Simulation summary

HfZrO4 (Pc), Al on Hf's site next to Y on Zr's site, polar orthorhombic phase, Hf and Zr in alternate (001) planes, charge -2, atom: Al with 6 O at 1.86 to 2.11 Å, part of the defect by r²SCAN ΔSCF (remark: such values missed their lab check, which had only other elements) => Al 2p binding energy minus that of aluminum substituting for hafnium in charge state -1 -0.19 eV, Al 2p BE shift due to initial-state effects, relative to the Al-on-Hf defect at q = -1 -0.20 eV, final-state component of the Al 2p CLS (vs. Al_Hf with q = -1) 0.01 eV
Al2O3 on 4H-SiC(0001), Al atom (bonded to 2 O at 1.74 to 1.78 Å and 1 C at 1.90 Å; 2.9 Å from the defect's centre; 0.4 Å into the amorphous Al2O3 from the interface at the C face (000-1) of 4H-SiC) at an O vacancy (charge +2; 1.8 Å into the amorphous Al2O3 from the interface at the C face (000-1) of 4H-SiC) in a stack by PBEsol ΔSCF on HSE06 geometries (remark: atoms' shifts narrowly missed their lab check; one small model of the interface; includes a wider rearrangement of the stack; atoms move off their sites; the frozen core made Al's shifts 12% off in test molecules) => core-level shift (CLS) of Al 2p from its mean binding energy inside the pristine (defect-free) amorphous Al2O3 0.09 eV, initial-state contribution to the Al 2p core-level shift relative to the mean line position inside defect-free amorphous Al2O3 0.90 eV, final-state contribution to the Al 2p core-level shift relative to the mean line inside defect-free amorphous Al2O3 -0.81 eV